[PBEsol] orthorhombic Ba4ZrSnO8 (space group Cmmm, orthorhombic) (remark: doubtful: the cell and its end members may not have kept one structure): E_mix (ref. Ba2ZrO4 and Ba2SnO4, both I4/mmm) = -8.682 meV atom⁻¹